Computed values

## V2O5 [I4/mmm], on the lattice of Ta2O5
LDA results
magnetization M: 0.00 μB per atom

## Ti3CoLa2O10 [I-4m2]
r²SCAN results
magnetization M: 0.19 μB per atom

## VHfO4 [P-4m2], at the lattice parameters of HfSnO4
vdW-DF-cx results
magnetization M: 0.17 μB per atom

## Ni3PtCo3Fe [P-4m2], uniaxial strain ε = +0.8% along [001]
PBEsol results
magnetization M: 1.23 μB per atom

## CdPtMn2Sb2 [Pm]
PBE results
magnetization M: 0.00 μB per atom

## PdCuNa4F8 [P-1], -1.6% equibiaxial strain in (100)
HSE06 results
magnetization M: 0.07 μB per atom

## CrFeO3 [R32]
PBE+U results
magnetization M: 0.00 μB per atom

## Eu2BO3I [P21/c]
PBE+U results
magnetization M: 2.00 μB per atom